Calculated properties

PW91 run on orthorhombic Al2 Hf1 O6 Pb1 (Imm2) finished: effective mass of electrons = 1.13 m_e
GGA-PBEsol run on monoclinic Al1 In3 N6 Sc2 (Pm), +2% uniaxial strain along [100] finished: effective mass of electrons = 0.31 m_e
r²SCAN+rVV10 run on orthorhombic Ca1 O6 Sr1 Zr2 (Pmm2) finished: effective mass of electrons = 0.68 m_e
GFN1-xTB (tight binding) run on Cu3Cl2Br (Immm) finished: effective mass of electrons = 0.27 m_e
r²SCAN run on Be4Te3Se (P-43m) finished: effective mass of electrons = 0.38 m_e
PBE+D3(BJ) run on ZnO (R-3m) finished: effective mass of electrons = 0.18 m_e [observed: ZnO (hexagonal, P63mc): electron mass = 0.27 m_e (300 K)]
LAK run on monoclinic Al3 In1 N4 (Cm) finished: effective mass of electrons = 0.28 m_e
GGA-PBE run on tetragonal Al2 La1 Lu1 O6 (I-42m) finished: effective mass of electrons = 0.76 m_e